r²SCAN gives ordered Sn₀.₅Si₁.₅GeC (space group P3m1) (remark: doubtful: it includes the strain energy of another functional's geometry) a formation energy from the elements of 0.23 eV atom⁻¹. PET-MAD-S 1.6 (machine-learned potential) gives BaMg₂Pb (space group P4/mmm) a formation energy from the elements of -0.12 eV atom⁻¹. SevenNet-0 (machine-learned potential) gives ordered Sr₀.₅Ca₀.₅CuBi₂ (space group P4mm) a formation energy from the elements of -0.37 eV atom⁻¹. PBEsol predicts that Na2VO3 (space group Cmc21) has a formation energy from the elements of -2.11 eV atom⁻¹. LDA predicts that AlB5As6 (space group Amm2) (remark: doubtful: it includes the strain energy of another functional's geometry) has a formation energy from the elements of 0.51 eV atom⁻¹. LDA predicts that Hf₂Ni (space group I4/mcm) has a formation energy from the elements of -0.38 eV atom⁻¹. PBEsol predicts that Sc₂YGaSiO₈ (space group Cm) has a formation energy from the elements of -2.92 eV atom⁻¹. r²SCAN predicts that Ba₂TiRuO₆ (space group P4/mmm) (remark: doubtful) has a formation energy from the elements of -2.72 eV atom⁻¹. revPBE predicts that Cd₂AlNbS₆ (space group R3) (remark: doubtful: it includes the strain energy of another functional's geometry) has a formation energy from the elements of -0.69 eV atom⁻¹. PBEsol gives MoGaAs (space group I4mm) a formation energy from the elements of -0.26 eV atom⁻¹. r²SCAN predicts that TiO₂ (space group P6₂22) (remark: doubtful: it includes the strain energy of another functional's geometry) has a formation energy from the elements of -3.19 eV atom⁻¹. When TiO2 (phase not stated) is measured, the formation enthalpy is -939.7 kJ/mol (298.15 K). r2SCAN+rVV10 gives Mn3Fe3Ge2 (space group R-3m) (remark: doubtful: it includes the strain energy of another functional's geometry) a formation energy from the elements of 0.00 eV atom⁻¹. PBE+U predicts that Rb₂FeAs₂O₇ (space group Cc) has a formation energy from the elements of -1.90 eV atom⁻¹. PBE predicts that half-Heusler ZrCoSb has a formation energy from the elements of -0.76 eV atom⁻¹. PBE gives CTiO₄ (space group Pmn2₁) a formation energy from the elements of -1.47 eV atom⁻¹. PBEsol gives perovskite RbMnF3 (space group Pm-3m) a formation energy from the elements of -2.60 eV atom⁻¹. PET-OMat-S (machine-learned potential) gives Co₃Ni (space group P-6m2) a formation energy from the elements of 0.00 eV atom⁻¹. LAK gives Mn₂FeNi₃ (space group Pmmm) (remark: doubtful: it includes the strain energy of another functional's geometry) a formation energy from the elements of 0.11 eV atom⁻¹. PBE predicts that YScSi2O7 (space group C2/m) (C2 order with 67% unlike pairs) (remark: doubtful: it includes the strain energy of another functional's geometry) has a formation energy from the elements of -3.17 eV atom⁻¹. PBEsol gives CrPbO₄ (space group Cmmm) a formation energy from the elements of -1.34 eV atom⁻¹. Experiment gives CrPbO4 (P21/c) a formation enthalpy of -225.2 kcal/mol (single crystal, 298 K). PBEsol gives ScNbMo₂Fe₂ (space group Imm2) a formation energy from the elements of -0.06 eV atom⁻¹. PBEsol predicts that Ru2Co2NiSi10 (space group R3m) has a formation energy from the elements of -0.47 eV atom⁻¹. PBE gives AgAu₇ (space group Fm-3m) a formation energy from the elements of -0.02 eV atom⁻¹. PBE gives SnSi₅C₆ (space group P3m1) a formation energy from the elements of 0.00 eV atom⁻¹. PBE+U gives Ag₂SnV₃O₈ (space group Cc) a formation energy from the elements of -1.85 eV atom⁻¹. PBEsol gives LaY₃O₆ (space group R32) (R3 configuration, 38% heteroatomic pairs) a formation energy from the elements of -3.58 eV atom⁻¹. PBEsol gives ScMg2Se3F (space group P-6m2) a formation energy from the elements of -1.80 eV atom⁻¹. PW91 gives CdIBr (space group P4/nmm) (remark: doubtful: it includes the strain energy of another functional's geometry) a formation energy from the elements of -0.49 eV atom⁻¹. LDA predicts that ordered Sn₀.₂₅Si₀.₂₅Ge₀.₅ (space group P-4m2) (remark: doubtful: it includes the strain energy of another functional's geometry) has a formation energy from the elements of 0.07 eV atom⁻¹. PBE predicts that Y₃ScO₆ (space group Cm) has a formation energy from the elements of -3.50 eV atom⁻¹. PET-OMAD-S+D3(BJ) (machine-learned potential) gives Ge₃Se₂S₄ (space group P-1) a formation energy from the elements of -0.35 eV atom⁻¹. MACE-MPA-0+D3(BJ) (machine-learned potential) predicts that CaMgPBr (space group R3m) has a formation energy from the elements of -1.42 eV atom⁻¹.